First-principles data

Crystal; System; Functional; Minimum adsorbate–surface C–Ru distance [Å]; Minimum adsorbate–surface H–Ru distance [Å]; Longest C-H bond length in the adsorbate [Å]; C–O bond length in the adsorbate [Å]; O–H bond length in the adsorbate [Å]
CH₂OH on Ru(101̄5) precovered with 1.8 ethylbenzene molecules per nm²; 1.69 nm² cell, PhEt: ethylbenzene; rev-vdW-DF2; 2.15; 1.89; 1.19; 1.42; 0.99